{"compound": "Ca2Mg3Au2Ga", "space_group": "Cm", "system": "(010) surface, 8.7 Å film", "method": "r²SCAN", "theoretical band gap [eV]": 0.00}
{"compound": "D011 nickel trialuminide", "system": "Pd_Ni defect, 1 in 8", "method": "HSE", "density of states within about 0.4 eV of the Fermi level [states/eV per atom]": 0.235}
{"compound": "tetragonal CrGaAl2", "space_group": "I4/mmm", "system": "Co_Cr defect, 1 in 8", "method": "r²SCAN", "lattice constant a [Å]": 3.793, "lattice constant c [Å]": 8.050, "mean distance from the doped site to its 12 nearest neighbours [Å]": 2.725, "change in volume per atom [%]": -1.020}
{"compound": "WIrCo2", "space_group": "Cmcm", "system": "(001) surface, 8.3 Å film", "method": "r²SCAN+rVV10", "work function [eV]": 5.20}
{"compound": "tetragonal Co2Pt3Ni", "space_group": "P4/mmm", "system": "Fe_Co defect (site 1 of 3), 25% Fe", "method": "rMGGAC", "remark": "doubtful", "density of states within about 0.4 eV of the Fermi level [states/eV per atom]": 0.965, "spin polarisation near the Fermi level [%]": -52.11, "net spin moment of the cell [μB]": 5.926, "largest spin moment on one atom [μB]": 3.339}
{"compound": "Mn4Al13Si4", "space_group": "I-4m2", "system": "Fe substituting for Mn, 1 in 8", "method": "PBEsol+DMFT", "largest lasting moment of a d shell in the paramagnet [μB]": 0.434, "largest instantaneous moment of a d shell [μB]": 1.903}
{"compound": "RbK2PtO4", "space_group": "I-4m2", "system": "(100) surface, 15.8 Å film", "method": "WC", "work function [eV]": 4.30}
{"compound": "monoclinic YInAl6N8", "space_group": "Pm", "system": "V_N^{0} defect (site 2 of 8), 32-atom cell", "method": "r²SCAN", "mean outward shift of the defect site's first shell of neighbours [Å]": 0.031, "largest shift of a host atom [Å]": 0.142}
{"compound": "tetragonal Ta3B2", "space_group": "P4/mbm", "system": "Ga_B defect, 25% Ga", "method": "GGA-PBEsol", "remark": "doubtful: the average over energy may be far from the value at the Fermi level itself, and can even change the other way", "density of states within about 0.4 eV of the Fermi level [states/eV per atom]": 0.327}
{"compound": "rhombohedral Sr2YSbO6", "space_group": "R-3", "system": "(11-20) surface, 5.9 Å film", "method": "r²SCAN+D3(BJ)-ATM", "electron affinity [eV]": 2.73}
{"compound": "orthorhombic Mg2Cd3Se2Te3", "space_group": "Imm2", "system": "(010) surface, 8.9 Å film", "method": "mBEEF", "electron affinity [eV]": 3.97}
{"compound": "monoclinic Cs2KRbTeSe5", "space_group": "Cm", "method": "r²SCANh", "theoretical band gap [eV]": 1.70}